Simulation summary

cubic ZnTe (F-43m, cubic), substitutional nickel impurity at the zinc site, μ_tot(q = 0) = 2 μB, μ_tot(q = -1) = 1 μB; DD-r2SCAN (remark: such values missed their lab check); emission FWHM at 0 K for electron capture in charge state 0 0.11 eV; emission linewidth at 0 K for hole capture by the -1 charge state 0.12 eV